{"compound": "Pb2SbVO6", "space_group": "P4/mmm", "method": "HSE06 hybrid DFT", "magnetic moment per atom [μB per atom]": 0.2}
{"compound": "LaZnFeO4", "space_group": "R3m", "method": "r2SCAN meta-GGA", "magnetic moment per atom [μB per atom]": 0.7}